When AgTlS in #63 is calculated with HSE06 hybrid DFT, the computed band-gap energy is 1.48 eV.
When NaB2F7 in #5 is calculated with DFT (PBE), the computed band-gap energy is 7.90 eV.
We ran HSE06 hybrid DFT on RhSr2H5 in #107 and found that its computed band-gap energy is 1.12 eV.
We ran DFT (PBE) on Th3K4O8 in #12 and found that its computed band-gap energy is 3.41 eV.